Compound, Space group, Case, Functional, Remark, Result
ordered Mg0.5Zn0.5Te(11-20) slab, No. 156, 8.8 Å thick film, HSE06@PBE, -, ionization potential (IP) 6.07 eV
GePtS2Se2, -, "selenium-site iodine in a sheet, 1 out of 12", DFT (r2SCAN), doubtful: it includes the strain energy of another functional's geometry, ΔE_sub 0.90 eV
beta-GaS, No. 194, "freestanding sheet, 1 monolayer", r2SCAN+D3(BJ), -, energy of cleavage 0.26 J m⁻²
CuGaI4, No. 82, "copper-site zinc, 1 out of 5", DFT (PBEsol), doubtful, ΔE_sub 0.39 eV